Calculated properties

crystal & space group & case & method & energy relative to the R32 phase [meV per atom] \\
\hline
SnO2 & P6222 & - & rigid-ion Morse (force field) & -95.76 \\
ZnSnO3 & No. 62 & - & DFT-PBEsol & 15.14 \\
VAlO3 & No. 148 & - & MACE-MPA-0 (machine-learned potential) & -12.48 \\
ilmenite-type CdSnO3 & - & - & SevenNet-l3i5+D3(BJ) (machine-learned potential) & -43.98 \\
KBe2BO3F2 & No. 155 & starting from the C2 structure & DFT-PBEsol & 0.000 \\